| compound | space group | system | method | remark | result |
|---|---|---|---|---|---|
| gas-phase ligand-exchange reaction ScBr3 + AlH3 → ScHBr2 + AlH2Br | - | - | collision-limit rate theory on ωB97M-V//ωB97X-D3(BJ) | not checked against measurements; no saddle was found, and the real rate may be far lower; the pair may be trapped as a complex | upper limit to log10 of the reaction efficiency k/k_coll at 100 °C (high-pressure limit) -6.1; upper limit to log10 of the reaction efficiency k/k_coll at 200 °C (high-pressure limit) -4.4; upper limit to log10 of the reaction efficiency k/k_coll at 300 °C (high-pressure limit) -3.3; upper limit to log10 of the reaction efficiency k/k_coll at 400 °C (high-pressure limit) -2.5 |
| M-phase (P21/c) Hf0.5Zr0.5O2 (001) film with 12 layers of metal ions and vacuum on both sides | - | layered order with Hf and Zr each on every other plane, no surface passivation | r2SCAN+rVV10 | not checked against measurements | average nearest-neighbour bond length in cation plane 7 starting from the higher-vacuum-level face 2.134 Å; average nearest-neighbour bond length in cation plane 8 starting from the higher-vacuum-level face 2.134 Å; average nearest-neighbour bond length in cation plane 9 starting from the higher-vacuum-level face 2.133 Å; average nearest-neighbour bond length in cation plane 10 starting from the higher-vacuum-level face 2.131 Å; average nearest-neighbour bond length in cation plane 11 starting from the higher-vacuum-level face 2.122 Å; average nearest-neighbour bond length in cation plane 12 starting from the higher-vacuum-level face 2.061 Å |
| vapor-phase oxidative addition (OA) step RhCl(CO)2 + H2O → RhH(OH)Cl(CO)2 | - | - | transition-state theory with Eckart tunneling on PW6B95-D3(BJ)//ωB97X-D3(BJ) | the same calculation in ωB97M-V missed its lab check on rates; may be far slower at low pressure | log₁₀ of the rate coefficient in cm³ molecule⁻¹ s⁻¹ at 100 °C in the high-pressure limit -24.7; log₁₀ of the rate coefficient in cm³ molecule⁻¹ s⁻¹ at 200 °C in the high-pressure limit -22.4; log₁₀ of the rate coefficient in cm³ molecule⁻¹ s⁻¹ at 300 °C in the high-pressure limit -20.8; log₁₀ of the rate coefficient in cm³ molecule⁻¹ s⁻¹ at 400 °C in the high-pressure limit -19.7 |
| gas-phase dissociation Ni(OH)(Me-amd)⁻ → Ni(Me-amd) + OH⁻ | - | Me-amd: N,N'-dimethylacetamidinato | ωB97M-V//ωB97X-D3(BJ) | not checked against measurements; the double hybrid and the other functionals disagree | E_diss at 0 K 3.04 eV |
| reduced-density amorphous InGaZnO4 (ρ = 4.75 g cm⁻³) | - | O atom (bonded to 1 In, 1 Ga and 1 Zn; 3.67 Å from the defect) at interstitial H (charge -1; as H on metal; nearest metals Ga at 1.5 Å, Ga at 3.6 Å, Ga at 3.6 Å and Zn at 3.9 Å) | LAK on r2SCAN geometries | such values missed their lab check; a learned potential made the glass; usually not the lowest form at this charge | ¹⁷O quadrupole coupling constant (C_Q) 3.27 MHz |
| reaction Mo((CH3)3CN)2(N(CH3)2)2* + H* → Mo((CH3)3CN)2(N(CH3)2)* + HN(CH3)2* on Si-terminated Mo3Si(110) | - | - | rev-vdW-DF2 | this method puts whole depositions too far uphill | reaction energy with each species adsorbed separately -0.98 eV |
| clean NiSi(010) facet (space group No. 62 in the Pnma setting, shortest lattice vector b) | - | reaction HfCl4 → HfCl3* + Cl* (with further changes of bonds), 1.13 nm² periodic slab model | r2SCAN+rVV10 | this method missed its lab check on barriers; includes a rearrangement of the surface; the slab has a lower form | activation energy E_a referenced to the adsorbed state 0.49 eV |
| trigonal C1 Ta2 | P-3m1 | W diffusion by exchange with a vacancy, at a Ta lattice site with a paired Ta vacancy, rich limits bounded by the pure elements or by spontaneously forming vacancies, no competing compounds included | PBEsol on r2SCAN geometries | the same calculation in r2SCAN missed its lab check; diffusion in real samples may be far faster | diffusion activation energy at the equilibrium vacancy concentration under Ta-rich conditions 9.48 eV; diffusion activation energy at the equilibrium vacancy concentration under C-rich conditions 8.48 eV |